First-principles data

formula; symmetry; theory; remark; formation energy [eV/atom]; lab value
Cd2SSe; I41/amd; HSE; -; -0.63; -
Cu2CaSiS4; I-42m; SCAN; doubtful: it includes the strain energy of another functional's geometry; -1.02; -
BaTiWO6; P312; r2SCAN+rVV10; -; -3.03; -
NiWF6; R-3, #148; GGA-PBEsol; -; -2.10; -
LiSrCuCl6; P312, #149; SevenNet-0 (machine-learned potential); -; -1.40; -
InScCu4; F-43m, #216; RPA@PBEsol; doubtful: it includes the strain energy of another functional's geometry; -0.32; -
K2MgH4; I4/mmm, #139; HSE; -; -0.29; -
GaAs; P63/mmc, #194; r²SCAN; -; -0.01; GaAs (F-43m): formation enthalpy -71 kJ/mol, or -0.368 eV/atom (298 K)